Within DFT-r2SCAN, the (021) surface of HfPdAu2 in Pmmn is found to have a surface energy of 1.40 J/m².
Na2SnS2 in Pbcn was studied in the Bethe-Salpeter equation (on r²SCAN's bands), where its binding energy of the lowest singlet exciton by the Bethe-Salpeter equation equals 0.391 eV, its height of the first bright exciton above the lowest singlet equals 78 meV, its separation of the lowest singlet from the first that isn't dark equals 0.000 meV, its total oscillator strength of the first bright exciton equals 0.96 per nm³, its best-polarised oscillator strength of the first bright exciton equals 2.9 per nm³ and its height of the lowest singlet exciton above the lowest triplet equals 453.0 meV.